compound; symmetry; system; theory; remark; result
PdNb2S6; -; sheet; PBE; -; density of states within about 0.4 eV of the Fermi level 0.168 states/eV per atom
CN2Ta3; Amm2; (010)-oriented surface, 18.3 Å film; PBE; doubtful: it includes the strain energy of another functional's geometry; surface energy 3.2 J/m2